DFT results

| crystal | symmetry | case | method | remark | frequency of the lowest Γ-point optical mode (negative values denote imaginary frequencies) [1/cm] |
|---|---|---|---|---|---|
| Ag2GeTe2S | Cmc21, orthorhombic | - | DFT-PBEsol | - | 24.61 |
| BaMg6Al2 | P4/mmm, tetragonal | - | PET-MAD-S 1.6 (machine-learned potential) | - | 94.25 |
| Al2SeSBr2 | P-1, triclinic | - | rVV10 | doubtful: it relaxed to a cell whose proportions differ from the given one's by over 8% | 42.95 |
| Nb2N | R-3m, rhombohedral | - | DFT-HSE06 | - | 151.7 |
| Cd3HgSTe3 | P3m1, trigonal | -1.5% strain along the [11-20] axis, no transverse cell relaxation | DFT-r2SCAN | - | 17.86 |
| BaCu4As2 | Cmmm, orthorhombic | at 10 gigapascals | DFT-r2SCAN | - | 47.51 |
| Hf2Mo | I4/mmm, tetragonal | - | PET-OMat-S (machine-learned potential) | - | 86.57 |
| Sr2ZnPbTe4 | P2/m, monoclinic | - | DFT-PBEsol | - | -42.00 |
| Ba2AuSi | R3m, rhombohedral | - | PET-OMAD-S (machine-learned potential) | - | 57.70 |
| Fe2Co3Ge | P-3m1, trigonal | - | MACE-MPA-0 (machine-learned potential) | - | 141.2 |
| ordered GeS0.25Se0.75 | Pmmm, orthorhombic | - | DFT-PBEsol | - | -105.2 |
| Mg3Cu2Sn | P4/mmm | - | DFT-HSE06 | - | 54.09 |